First-principles data

second transition state in the aqueous cleavage of the Si-H bond of Si(GeH3)2(SiH3)-H (a cluster model of SiGe) by HF2⁻, 3 further explicit waters, etchant at 1 mol/L, associative path; at this point: Si-H breaks and H transfer by ωB97M-V/SMD//B3LYP-D4 → Si–H(leaving group) Wiberg bond index 0.32, q_IAO(central Si) 0.49 e, IAO charge q(H) of the leaving atom -0.28 e
4H-SiC, pair made of a B substitutional on Si and a vacant C site (BSi–VC), 4H polytype, charge -1, on the C site with 4 Si at 1.88 to 1.90 Å and the Si site with 4 C at 1.88 to 1.89 Å by DFT (r2SCAN) (remark: the vacancy's electrons may be shared out unevenly) → Bader charge of one Si atom 5.5 Å from the defect center 2.75 e
the reaction CH2CHCH2* → CH2CHCH* + H* on Rh(111) by harmonic transition-state theory on r2SCAN+rVV10//rev-vdW-DF2 (remark: the same calculation in rev-vdW-DF2 missed its lab check on barriers; the slab's lower magnetic state isn't used) → log10 of the forward rate coefficient in s⁻¹ at 200 °C 8.6, log10 of the forward rate coefficient in s⁻¹ at 300 °C 9.3, log10 of the forward rate coefficient in s⁻¹ at 400 °C 9.7, log10 of the reverse reaction rate per site in s⁻¹ at unit coverages and 300 °C 8.5
amorphous InGaZnO4 with a low mass density of 4.75 g cm⁻³, In atom (bonded to 5 O; 3.62 Å from the defect) at interstitial H (charge -1; as a hydroxyl; nearest metals Zn at 2.4 Å, In at 2.7 Å, In at 2.8 Å, Zn at 2.9 Å and In at 2.9 Å) by HSE06 on r2SCAN geometries (remark: such values missed their lab check, which had only other elements; a learned potential made the glass; metals trap two of the electrons, and in HSE06 such forms are almost never as stable as charge +1; includes a lasting rearrangement of the glass) → ¹¹⁵In nuclear quadrupole coupling constant (C_Q) -151 MHz